[DFT (LDA)] SnHfS2Se2 (space group Pm, monoclinic), La_Hf, 1 in 4 (remark: doubtful: it includes the strain energy of another functional's geometry): substitution energy = -0.07 eV
[DFT-r2SCAN] ordered Ge0.4Si0.6 (space group C2/m, monoclinic), In_Ge (next to 1 Ge and 3 Si), 1 in 12 (remark: doubtful): substitution energy = 1.00 eV
[PET-OMat-S (machine-learned potential)] Ni2CoFe2 (space group I4/mmm, tetragonal), Al_Ni, 1 in 10: substitution energy = -1.15 eV
[DFT-r2SCAN] barium zirconate (space group I4/mcm, tetragonal), La_Zr, 1 in 6: substitution energy = 4.38 eV